Compound  Method  Remark  Result
the reaction SiHCH3* → SiCH3* + H* on W(110)  optB88-vdW//rev-vdW-DF2  the same calculation in rev-vdW-DF2 missed its lab check  forward barrier E_a,fwd, referenced to the adsorbed reactant 0.04 eV
CH3C(CH)N* dissociation into CH3CN* and CH* on Mo(110)  optB88-vdW//rev-vdW-DF2  the same calculation in rev-vdW-DF2 missed its lab check  forward barrier E_a,fwd, referenced to the adsorbed reactant 0.69 eV
reaction RuCp(CO)2* → RuCp(CO)* + CO* on Ru(10-11)  RPBE//rev-vdW-DF2  -  forward barrier E_a,fwd, referenced to the adsorbed reactant 0.12 eV
dissociation of adsorbed COOH into adsorbed COH and O on Rh(111)  optB88-vdW//rev-vdW-DF2  the same calculation in rev-vdW-DF2 missed its lab check  forward barrier E_a,fwd, referenced to the adsorbed reactant 1.59 eV
CFC(O)CCO* dissociation into CFCO* and CCO* on Cu(111)  rev-vdW-DF2  this method missed its lab check  forward barrier E_a,fwd, referenced to the adsorbed reactant 0.59 eV
surface reaction SiCl3N(CH3)2_ads → SiCl2N(CH3)2_ads + Cl_ads on CoSi2(110), Co/Si termination  RPBE//rev-vdW-DF2  the reactant is unbound in this method, so this means little  forward barrier E_a,fwd, referenced to the adsorbed reactant 0.82 eV
breakdown of CNH2 already adsorbed on Al/Sc-terminated Al3Sc(111) into NH2* and adsorbed C  rev-vdW-DF2  this method missed its lab check  forward barrier E_a,fwd, referenced to the adsorbed reactant 1.25 eV
surface reaction PH3_ads → PH2_ads + H_ads on IrAl(110), Al/Ir termination  RPBE//rev-vdW-DF2  -  forward barrier E_a,fwd, referenced to the adsorbed reactant 0.41 eV; apparent activation barrier, referenced to the gas-phase reactant -0.89 eV